Calculated properties

1. ZnCaRb$_{2}$F$_{6}$ (#225), in the Rb$_{2}$CaCdF$_{6}$ lattice: r2SCAN frequency of the lowest Γ-point optical mode (negative values denote imaginary frequencies) 64.61 1/cm, ⟨ε$_{∞}$⟩ 2.140, zero-frequency electronic refractive index (directional average) 1.463, birefringence (n$_{e}$ − n$_{o}$) 0.000